At the DFT-r2SCAN level, TaCuAl (I4mm, no. 107) shows a cell volume per atom of 14.6 Å3/atom. At the DFT-r2SCAN level, ScCdGaAl (Pmmm, no. 47) (in the ScZnGaAl lattice) shows a density of states within about 0.2 eV of the Fermi energy of 0.279 states/eV per atom and a mean magnitude of the group velocity on the Fermi surface of 8.128 10⁵ m/s. According to DFT (LDA), ordered YInSe2.5S0.5 (Cm, no. 8) (under uniaxial strain of -3% in the [001] direction) has a cell volume per atom of 26.3 Å3/atom. At the optB88-vdW level, MgAg3 (Pmmm) shows a density of states within about 0.2 eV of the Fermi energy of 0.291 states/eV per atom and a mean magnitude of the group velocity on the Fermi surface of 11.10 10⁵ m/s. At the PBEsol+DMFT level, ZrCoZn (Cmcm, no. 63) (under uniaxial strain of +0.8% in the [001] direction) shows a max. long-lived d moment (PM state) of 0.110 μB, an instantaneous d-shell moment (maximum over sites) of 1.410 μB and a mass enhancement m*/m of 1.172. According to PET-OMAD-S (machine-learned potential), ordered SrSn2Sb1.5As0.5 (Cm, no. 8) has an isotropic aggregate VS of 2.070 km/s and a θD from elastic constants of 218.8 K. According to HISS, PbSc2GeO6 (R3) has a cell volume per atom of 12.1 Å3/atom. At the rVV10 level, V3MoS5Se3 (P3m1, no. 156) (in the W3MoS5Se3 lattice) shows a magnetization M of 0.22 Bohr magnetons per atom. According to rVV10, SbPTeSe2 (Cm) has a computed Eg^dir of 0.295 eV. According to DFT-PBEsol, ordered Rb0.5K0.5AuC2 (I4/mmm, no. 139) has a mean clamped-ion dielectric constant of 4.155, a polarization-averaged long-wavelength refractive index of 2.038 and a double refraction (ne − no) of 0.944. According to AM05, In2Al2NSb3 (P3m1, no. 156) has a cell volume per atom of 27.0 Å3/atom. According to DFT-r2SCAN, WIr2Rh (Cmcm) has a density of states within about 0.4 eV of the Fermi energy of 0.606 states/eV per atom, a highest Gamma-point phonon wavenumber of the calculated cell of 225.2 1/cm and an E_mix (ref. WIr3 and WRh3, both P63/mmc) of -7.360 meV per atom. According to r2SCAN+rVV10+SOC, hexagonal WSi2 (P6222) (+1% uniaxial strain along [1-100]) (remark: doubtful: the gap is so narrow that the bands may be crossed or inverted) has a computed electronic band gap of 0.07 eV. Experimentally, WSi2 (hexagonal, P6222) has a band gap of 0.4 eV (film, resistivity vs temperature). At the DFT-PBEsol level, TaWTiC3 (R3, no. 146) shows a lowest zone-centre optic mode frequency (negative when imaginary) of 140.7 1/cm. According to DFT-r2SCAN, Ga4SiO8 (C2/m, no. 12) (+3% biaxial strain parallel to (001)) (remark: without LO-TO splitting) has a highest optical phonon frequency at Γ of 867 1/cm. At the DFT-PBEsol level, ScBiSbInO6 (R3) shows a hole conductivity effective mass (directional harmonic mean) of 3.200 m_e, a GH of 32.70 GPa, a Hill Young's modulus EH of 83.37 GPa, a C11 of 153.3 GPa, a C12 of 78.90 GPa and a C13 of 17.93 GPa. According to DFT-HSE06, ZnTl2SiSe4 (I-42m) has a cell volume per atom of 26.6 Å3/atom. At the DFT-PBEsol level, C54 TiSi2 (Fddd) (+0.8% biaxial strain in the (100) plane) shows an electron-phonon resistivity at 300 K of 11.4 μΩ-cm. In experiments on unstrained TiSi2 (C54, Fddd), the resistivity is 15 μΩ cm (approximate). At the DFT-r2SCAN level, WPtAl (P4/nmm) shows a phonon-limited basal-plane resistivity at room temperature of 11.96 μΩ-cm, a ρc (phonon-limited, 300 K) of 33.63 μΩ-cm, an electron-phonon coupling constant λ of 0.440 and a 300 K electron mean free path of 10.46 nm. According to WC, Ti4C (Pm-3m, no. 221) has a density of states within about 0.4 eV of the Fermi energy of 1.426 states/eV per atom. According to rVV10, InSe (C2/m, no. 12) (under uniaxial strain of -3% in the [001] direction) (remark: doubtful: it relaxed to a cell whose proportions differ from the given one's by over 8%) has a lowest zone-centre optic mode frequency (negative when imaginary) of 47.27 1/cm. According to DFT-PBEsol, Ni2CuGa4 (I4/mmm, no. 139) has a lowest zone-centre optic mode frequency (negative when imaginary) of 41.60 1/cm, a phonon-limited basal-plane resistivity at room temperature of 13.17 μΩ-cm, a ρc (phonon-limited, 300 K) of 14.91 μΩ-cm, an electron-phonon coupling constant λ of 0.494 and a 300 K electron mean free path of 7.079 nm. At the DFT (LDA) level, Li2InI3 (P-4m2, no. 115) (at a pressure of 4 GPa) shows a computed electronic band gap of 1.42 eV. At the RPA@r2SCAN level, Hf3CO2 (Immm, no. 71) shows a formation energy from the elements of -1.95 eV/atom.